DFT results

Within DFT (r2SCAN), Mo2 Nb1 W3 (space group Imma) is found to have a modulus of elasticity in shear of 129 GPa and a Young's modulus E of 336 GPa.